Computed values

Compound, Space group, Case, Functional, Remark, Result
Ba2Br5, "Ibam, orthorhombic", -, PBEsol, -, cell volume per atom 31.3 Å³/atom
CaLiSb, I4/mmm, -, PET-OMAD-S (machine-learned potential), -, bulk modulus B_0 35 GPa
CdZnPb2As4, "I-4, tetragonal", -, PBEsol, -, formation energy per atom 0.05 eV atom⁻¹
LaAu2AgGa2, P-3m1, -, HSE06, -, theoretical band gap 0.00 eV
ZnSiGeO5, "C2/c, monoclinic", -, AM05+U, -, effective mass of electrons 0.35 m_e
CsKRb2Na4Te4, "I4mm, tetragonal", -, r²SCAN, -, cell volume per atom 37.8 Å³/atom
BaMgGaSn2, "I-4m2, tetragonal", -, PBEsol, -, a-axis length 4.676 Å; c-axis length 12.68 Å; density 5.615 g/cc; avg. NN distance r_NN 3.025 Å
Cu2MgGeSSe3, "Cm, monoclinic", at p = 2 GPa, PBEsol, without LO-TO splitting, maximum zone-center phonon frequency (no LO-TO splitting) 354 cm⁻¹
Ga4AsBi3, "I-42m, tetragonal", -, PET-OMAD-S (machine-learned potential), -, cell volume per atom 29.2 Å³/atom
Co4PtNi, P6/mmm, at 9 GPa, LDA, -, density of states within about 0.2 eV of the Fermi energy 1.159 states/eV per atom; spin polarization P close to the Fermi level -76.38 %; max. atomic spin moment m_s 1.683 μB
Sn5Pb2Si3, "R3m, rhombohedral", at the lattice parameters of Sn5Ge2Si3, PBEsol, -, avg. NN distance r_NN 2.576 Å; mean distance d_avg of the 4 nearest atoms from the Pb site 2.795 Å
Ba2HfZrO6, "P4/mmm, tetragonal", -, PET-OMat-S (machine-learned potential), -, cell volume per atom 15.0 Å³/atom